Simulation summary

At the r²SCAN level, a (100)-oriented surface of CaPdBN in P4/nmm, no. 129 (9.3 Å thick film) shows a mean distance to the closest neighbouring atom of 1.827 Å, a film thickness (nucleus to nucleus) of 7.575 Å and a shortest nearest-neighbor distance of 1.327 Å.
At the r²SCAN level, the (100) surface of BaPd2GeAs in I4/mmm (4.4 Å film) shows a mean distance to the closest neighbouring atom of 2.679 Å, a film thickness (nucleus to nucleus) of 2.795 Å and a shortest nearest-neighbor distance of 2.463 Å.
According to r²SCAN, a (10-10)-oriented surface of Zr3Ir2AuAl3 in P-62m, no. 189 (6.3 Å thick film) has a mean distance to the closest neighbouring atom of 2.629 Å, a film thickness (nucleus to nucleus) of 4.794 Å and a shortest nearest-neighbor distance of 2.564 Å.
According to PBEsol, a (100) slab of Ba2TiSe4 (roughly 7 angstroms thick, using the ordered phase's crystallographic axes, outermost selenium atoms replaced by sulfur) has a mean distance to the closest neighbouring atom of 2.691 Å, a distance between the outermost atomic planes of 5.035 Å and a substituent–host nearest-neighbor distance in the film of 2.440 Å.
At the r²SCAN level, a (100)-oriented surface of ZrCu2Si2 in I4/mmm, no. 139 (5.6 Å thick film) shows a mean distance to the closest neighbouring atom of 2.407 Å, a film thickness (nucleus to nucleus) of 4.023 Å and a shortest nearest-neighbor distance of 2.298 Å.
According to rev-vdW-DF2, an ultrathin sheet of NpO2F2 in R-3m, no. 166 (layer number N = 1) has a mean distance to the closest neighbouring atom of 2.033 Å, a distance between the outermost atomic planes of 3.551 Å and an a-axis lattice constant of 4.188 Å.
At the r²SCAN level, the (110) surface of TaW5Mo4 in P4/mmm (8.9 Å film) shows a mean distance to the closest neighbouring atom of 2.667 Å, a film thickness (nucleus to nucleus) of 6.812 Å and a shortest nearest-neighbor distance of 2.636 Å.
At the HSE06 level, a (010)-oriented surface of Ca6S5 in C2/m, no. 12 (17.9 Å thick film) shows a mean distance to the closest neighbouring atom of 2.793 Å, a film thickness (nucleus to nucleus) of 16.03 Å and a shortest nearest-neighbor distance of 2.745 Å.
At the HSE06 level, a (100)-oriented surface of InGaAl2P4 in I-42m, no. 121 (13.9 Å thick film) shows a mean distance to the closest neighbouring atom of 2.376 Å, a film thickness (nucleus to nucleus) of 13.70 Å and a shortest nearest-neighbor distance of 2.264 Å.
According to HSE06, a (10-10)-oriented surface of KRhSe2 in P-3m1, no. 164 (16.5 Å thick film) has a mean distance to the closest neighbouring atom of 2.632 Å, a film thickness (nucleus to nucleus) of 14.95 Å and a shortest nearest-neighbor distance of 2.357 Å.
According to PBEsol, a (100)-oriented surface of Ni6GeTe2 in I4mm, no. 107 (7.4 Å thick film) has a mean distance to the closest neighbouring atom of 2.404 Å, a film thickness (nucleus to nucleus) of 6.880 Å and a shortest nearest-neighbor distance of 2.302 Å.
At the r²SCAN level, a (11-20)-oriented surface of InAl2NAs2 in P3m1, no. 156 (9.6 Å thick film) shows a mean distance to the closest neighbouring atom of 2.178 Å, a film thickness (nucleus to nucleus) of 8.537 Å and a shortest nearest-neighbor distance of 1.784 Å.
According to r²SCAN+rVV10, an ultrathin sheet of FeTa2S6 in C2/m, no. 12 (layer number N = 1) has a mean distance to the closest neighbouring atom of 2.351 Å, a distance between the outermost atomic planes of 3.608 Å, an a-axis lattice constant of 3.287 Å and a lattice constant b of 17.59 Å.
At the r²SCAN level, a (100)-oriented surface of W5Mo4 in I4/mmm, no. 139 (14.1 Å thick film) shows a mean distance to the closest neighbouring atom of 2.684 Å, a film thickness (nucleus to nucleus) of 12.30 Å and a shortest nearest-neighbor distance of 2.624 Å.
At the r²SCAN+D3(BJ) level, an ultrathin sheet of BiSb3Te6 in Pm, no. 6 (2L) shows a mean distance to the closest neighbouring atom of 3.015 Å, a distance between the outermost atomic planes of 17.84 Å and an average layer-to-layer distance of 10.41 Å.
At the r²SCAN level, a (10-10)-oriented surface of VNi3 in P63/mmc, no. 194 (8.5 Å thick film) shows a mean distance to the closest neighbouring atom of 2.392 Å, a film thickness (nucleus to nucleus) of 6.836 Å and a shortest nearest-neighbor distance of 2.360 Å.